Computed values

formula  theory  result
MoB(001)/TmMg(110) junction  r2SCAN+rVV10  W_sep 3.47 J/m2; shortest nearest-neighbour distance across the interface 2.27 Å; CPD 0.794 eV
AlP(001) contacted by NiSi  r²SCAN  interface energy 1.46 J/m2